Q: What does GGA-PBEsol give for diffusion of the pair of substitutional Ge and a vacancy on Si sites along the Σ13 (510)[001] symmetric tilt grain boundary in diamond-cubic Si (in the 0 charge state) (remark: not checked against measurements)?
A: The ΔE_seg (reference: same defect in bulk Si, < 0 favors segregation) is -1.33 eV.

Q: What does r2SCAN meta-GGA give for vanadium substituting for zirconium in monoclinic zirconium dioxide (total magnetic moment 1 μB for q = 0 and 2 μB for q = -1)?
A: The configuration coordinate displacement ΔQ for the 0/-1 transition is 1.81 amu^½ Å and the maximum ionic displacement between the 0 and -1 charge states is 0.14 Å.

Task: estimate the RPBE//rev-vdW-DF2 result for IrCp(CO)2 adsorbed on Ir(111) precovered with 5.6 CO per nm² (1.61 nm² cell) (remark: the same calculation in rev-vdW-DF2 missed its lab check on clean surfaces; an adsorbate's ring lies on the surface, and has nearly left its metal).
Answer: binding energy to the surface (negative if bound) 0.53 eV and coverage-induced change in adsorption energy from the clean surface (positive if weaker) 1.89 eV

Task: estimate the r2SCAN meta-GGA result for Pt on Si's site with added H near the interface of SiO2 on Si(001) (3.6 Å into the Si from interface 1) (remark: one site in one model; not checked against measurements).
Answer: Fermi energy relative to the Si VBM at which charge states +1 and 0 are equally stable 0.05 eV and Fermi energy relative to the Si VBM at which charge states 0 and -1 are equally stable 0.40 eV

Q: What does binary-encounter-Bethe (BEB) theory on G0W0 levels//ωB97X-D3(BJ) give for gaseous ZnEtF (name: ethylfluorozinc) (remark: this method missed its lab check)?
A: The peak electron-impact TICS is 9.88 Å².

Task: estimate the r²SCAN+rVV10 on rev-vdW-DF2 geometries result for an ordered monolayer of the alcohol C18H38O (R-OH → RO* + ½ H2, R = octadecyl) on bare Al(111) (3.63 molecules per nm², 1 per cell) (remark: this kind of calculation missed its lab check; such changes were mostly too negative; a thicker slab binds a little more weakly).
Answer: work function shift relative to the uncoated surface -1.54 eV

Q: What does r²SCAN+rVV10 give for a neutral Bi atom on Ge's site in H-covered Ge(111) (A = 1.25 nm² per surface cell)?
A: The mean Bi–host bond length ⟨d⟩ at a site in the outermost atomic layer is 2.85 Å, the average Bi–host bond length for Bi in the second atomic layer is 2.72 Å, the bond length averaged over all bonds from a third-atomic-layer Bi atom to the host lattice is 2.72 Å, the average bond length between Bi and its host neighbors in the fourth atomic layer is 2.70 Å, the mean length of the Bi atom's bonds to the host (in the eighth atomic layer) is 2.70 Å and the average length of the Bi–host bonds at a top-layer site lacking its H is 2.71 Å.

Task: estimate the DFT-LDA result for cation-codoped polar orthorhombic HfO₂ containing Sc (6.25% of cation sites) and Mo (3.12% of cation sites) (zero pressure, one Hf₂₉Sc₂MoO₆₄ SQS) (remark: not checked against measurements).
Answer: BH 228 GPa and shear modulus (Voigt–Reuss–Hill average) 116 GPa

Task: estimate the r²SCAN on HSE06 geometries result for a defect pair of tin substituting for hafnium and calcium substituting for hafnium in baddeleyite-type hafnia (charge -1, spin 1/2, about C1 symmetry, nucleus: O with 1 Sn at 2.00 Å, 1 Hf at 2.09 Å, 1 O at 2.16 Å and 1 Ca at 2.44 Å, with the most spin) (remark: this charge is never the stable one; the sign means little, as η is near 1).
Answer: ¹⁷O CQ 7.03 MHz

Q: What does ωB97M-V//r²SCAN+rVV10 give for the etch reaction CuCl(s) + SMe2(g) → CuCl(SMe2)(g) of CuCl bulk (F-43m) (remark: only r2SCAN+rVV10 has a lab check's verdict)?
A: The ΔE_rxn per atom removed (overall reaction) is 0.62 eV.

Task: estimate the ωB97X-D3(BJ) result for the gas-phase reaction Mo(N(CH3)2)4 + cyclo[OSiH2OSiH2] → Mo(OSiH2OSiH2N(CH3)2)(N(CH3)2)3 (second reactant: a molecular model of a siloxane ring of two Si; surface modeled: silica).
Answer: molar entropy of the transition structure for elementary step 2 of 2 on the singlet PES relative to the separated reactants (298 K, 1 bar) -203.1 J/(mol K) and ZPE correction to the TS enthalpy relative to the isolated reactants (singlet surface, step 2 of 2) 14.8 kJ mol⁻¹

Task: estimate the HSE06 on r²SCAN geometries result for an O atom (bonded to 4 In at 2.05 to 2.29 Å) in non-crystalline In-Zn oxide of metal composition In:Zn = 2:1 (sample 3, generated by quenching, no defect introduced) (remark: such values missed their lab check; a learned potential made the glass).
Answer: C_Q (e²qQ/h) of ¹⁷O -2.88 MHz

Task: estimate the PBEsol on rescaled r²SCAN geometries result for one additional F atom incorporated in an amorphous TaC matrix (avg. over cells, w/o ZPE) (remark: not checked against measurements; an unconverged hop may be higher; leaves out a cell with no converged saddle; for H in metallic glasses such barriers are mostly above the measured ones; a learned potential made the glass).
Answer: Ea for permeation from F₂(g) per atom -0.38 eV

Q: What does PBE0-D3(BJ)//ωB97X-D3(BJ) give for gaseous MnCp(CO)(N2)⁺ (sextet, cation of: carbonyl(cyclopentadienyl)(dinitrogen)manganese) (remark: a ground state's spin is unsure)?
A: The ΔEel(sextet → quartet) is 0.16 eV.

Q: What does r²SCAN on HSE06 geometries give for Mn on Si's site in 3C-SiC (F-43m) (3C polytype, charge -1, spin 2, about Cs symmetry, nucleus: Si with 4 C at 1.86 to 1.90 Å, 3.07 Å from the atom with the most spin, mean of 4 alike, the lower in isotropic coupling's size of 2 such)?
A: The integrated spin magnetization in the atom's Voronoi volume is 0.017 electrons.

Q: What does CCSD(T)//ωB97X-D3(BJ) give for the abstraction VCl₄(g) + CH₃(g) → VCl₃(g) + CH₃Cl(g) (remark: the same calculation in ωB97M-V missed its lab check on activation energies; a large T1 diagnostic; its basis overbinds saddles with such heavy atoms, so the barrier is probably too low)?
A: The Δ‡H at 298 K (triplet PES, referenced to separated reactants) is 15.3 kJ mol⁻¹.

Q: What does HSE06 on r²SCAN+rVV10 geometries give for cation-codoped polar orthorhombic HfO₂ containing Sr (3.12% of cation sites) and Mo (3.12% of cation sites) (fully relaxed, one Hf₃₀SrMoO₆₄ SQS, uniform shift-across (SA) switching path through Pbcm, O passing through the cation planes)?
A: The calculated energy gap (at the transition state) is 3.04 eV.

Task: estimate the r2SCAN meta-GGA result for an In atom (bonded to 6 O; 3.98 Å from the defect) at an O vacancy holding one H (charge +1; as H on metal; the missing O was bonded to 4 In; nearest metals In at 2.1 Å, In at 2.1 Å, In at 2.4 Å, In at 2.5 Å and Ga at 3.4 Å) in non-crystalline In-Ga oxide of metal composition In:Ga = 2:1 (remark: such values missed their lab check, which had only other elements; a learned potential made the glass).
Answer: ¹¹⁵In NQCC (C_Q) -237 MHz and electric field gradient asymmetry parameter 0.46

Task: estimate the PBE0-D3(BJ)/SMD//B3LYP-D4 result for aqueous scission of the Si-Si bond in SiF₂-Si by water, assisted by NH₃, on the edge of a 10-atom silicon cage terminated with H, a cluster model of Si (100) (microsolvated by 3 extra waters, 1 mol/L etchant, associative route) (remark: this method missed its lab check).
Answer: Gibbs free energy barrier at 25 °C (largest rise from the reactants or any preceding minimum) 38.0 kJ mol⁻¹ and log10 of the reaction rate per bond in 1/s from the Eyring equation at 25 °C with 1 M etchant 6.1

Q: What does r²SCAN+rVV10 give for polar orthorhombic (Pca21) Hf₀.₅Zr₀.₅O₂ with Tb on 18.8% of the cation sites and compensating vacancies on 4.69% of the O sites (zero stress, single Hf₁₃Zr₁₃Tb₆O₆₁ SQS, single domain, axis 1 ∥ long axis, axis 3 ∥ P (fluorite reference)) (remark: not checked against measurements; the polar phase is strongly distorted; a more distorted form of the stress-free polar phase is lower)?
A: The elastic stiffness C11 is 314 GPa, the elastic stiffness C22 is 379 GPa, the elastic stiffness C33 is 364 GPa, the elastic stiffness C23 is 134 GPa, the elastic stiffness C13 is 103 GPa and the elastic stiffness C12 is 135 GPa.

Q: What does DLPNO-CCSD(T)/CBS//B3LYP-D4 plus ωB97M-V/SMD solvation give for Si–O bond cleavage in Si(OH)₃-OH by H2O in the aqueous phase (associative pathway in pure water, 4 extra explicit H2O) (remark: this method missed its lab check; in ωB97M-V/SMD it lies below a neighboring minimum, so is no barrier from that side)?
A: The free energy of TS1 (Si–O formation with H transfer) relative to the isolated reactants at 25 °C is 85.3 kJ mol⁻¹ and the relative Gibbs energy of TS2 (2 H transfers, 25 °C, separated reactants = 0) is 97.7 kJ mol⁻¹.

Task: estimate the HSE06-D3(BJ)//r²SCAN+rVV10 result for the reaction O-H* + SiMe3(NHSiMe3) → O-SiMe3* + SiMe3(NH2) (first ligand exchange) on OH-terminated amorphous InGaZnO₄ (6.9 OH nm⁻²) (in-plane supercell area of 1.16 nm²) (remark: not checked against measurements; one patch of a glass that a learned potential made).
Answer: ΔE_ads of the pre-reaction complex (negative when bound) -1.48 eV, reaction energy from separated reactants to separated products -0.78 eV, net energy change from isolated reactants to isolated products at the most favorable site examined -0.91 eV, energy change on going from infinitely separated reactants to surface-bound products, before any desorb -1.99 eV and desorption energy of the gas-phase product 1.21 eV

Task: estimate the rev-vdW-DF2 result for CH2C(CH)N adsorbed on Al/Cu-terminated θ-CuAl2(101).
Answer: net charge of the adsorbed species by Bader analysis -2.81 e, ΔΦ (after minus before adsorption) at one adsorbate per 1.41 nm² -0.24 eV and highest harmonic vibrational frequency of the adsorbate 3056 cm^-1

Q: What does PBEsol on r²SCAN geometries give for the recoil ejection of H from the surface of initially clean Mo(110) surface with H at a coverage of 14.3 × 10¹⁴ cm⁻² (H recoil perpendicular to and away from the surface, outermost site, 3 H–Mo surface bonds, cell area 0.84 nm², 0 K) (remark: the same calculation in r2SCAN missed its lab check on differences between elements' cohesive energies)?
A: The neutral H removal energy at frozen geometry is 3.25 eV.